Compound	Symmetry	Functional	Remark	Formation energy [eV/atom]
rhombohedral zinc manganese tin oxide (ZnMn2SnO6)	No. 146	mBEEF	doubtful: it includes the strain energy of another functional's geometry	-1.9
tetragonal LaY2Cd intermetallic	No. 123	DFT-r2SCAN	-	-0.2
rhombohedral yttrium indium sulfide (Y2InS)	No. 166	DFT-r2SCAN	-	-1.4
monoclinic Be2Ge2BiSb3	No. 5	TM	doubtful: it includes the strain energy of another functional's geometry	0.1
trigonal hafnium titanium carbide (HfTi5C6)	No. 164	PBEsol+SOC	doubtful: it includes the strain energy of another functional's geometry	-0.9
Y2ScInN4	Pmmm	vdW-DF3-opt1	doubtful: it includes the strain energy of another functional's geometry	-1.5
orthorhombic strontium copper silver telluride (Sr2Cu3AgTe4)	No. 21	revTPSS	doubtful: it includes the strain energy of another functional's geometry	-0.6
cubic RuIr3 intermetallic	No. 221	RPA@r2SCAN	-	0.0
cubic magnesium zirconium carbide (MgZr3C)	No. 221	MACE-MPA-0 (machine-learned potential)	-	-0.3
monoclinic strontium tantalum oxide (Sr2Ta2O7)	No. 12	DFT-PBEsol	-	-3.0
tetragonal titanium carbide (Ti4C5)	No. 87	SCAN	doubtful: it includes the strain energy of another functional's geometry	-0.2
rhombohedral Sr2AuCu intermetallic	No. 160	vdW-DF-cx	-	-0.3
rhombohedral calcium zinc selenide (Ca4ZnSe5)	No. 166	OFR2	doubtful: it includes the strain energy of another functional's geometry	-1.8
SrCa3Li2	P4mm	DFT-PBEsol	-	0.0
hexagonal TaNiAl intermetallic	No. 187	DFT-PBEsol	-	-0.3
trigonal GaAl5SbAs5	No. 156	DFT-r2SCAN	-	-0.5
trigonal Cd3Zn3S5Te	No. 156	BEEF-vdW	-	-0.7
monoclinic Cu2HgGeTe2SSe	No. 8	DFT (LDA)	doubtful: it includes the strain energy of another functional's geometry	-0.2
In2PSb	C2/m	optB86b-vdW	-	0.0
GeSc2Se4	R3m	DFT-r2SCAN	doubtful: it includes the strain energy of another functional's geometry	-1.4
monoclinic ScAsSe3	No. 11	DFT-r2SCAN	-	-1.0
orthorhombic KLi2Bi intermetallic	No. 59	DFT-HSE06	-	-0.6
trigonal Ti4CN3	No. 164	PET-OMat-S (machine-learned potential)	-	-1.4
orthorhombic NbVNi2 intermetallic	No. 74	DFT-PBEsol	-	-0.1